crystal	space group	system	method	remark	work function [eV]
Ag1 Ga1 Pd2(110) surface	No. 123	thickness t = 8.2 Å	GGA-PBEsol	-	4.71
Ni5 Sc4 Zn1(110) surface	No. 123	thickness t = 4.4 Å	r²SCAN	-	3.54
BaIrCu	C2/m	(100) surface, 15.9 Å film	rVV10	-	2.84
Cu1 Fe2 Zr3	-	(110)-cut slab, thickness ≈ 9 Å	r²SCAN	-	4.02
Cu2 Li1 Si1(110) surface	No. 225	thickness t = 4.0 Å	r²SCAN	-	3.48
LaNiCuSi2	-	(100) film, about 8 Å thick (on the ordered crystal's own axes), with Zn for the outermost Cu	HISS+SOC	-	4.10
Ge2 Ru3 Sc3 Si1(10-10) surface	No. 189	thickness t = 17.9 Å	HSE	doubtful	4.14
La8 Pd1 Sn2(001) surface	No. 12	thickness t = 19.3 Å	HSE	-	3.06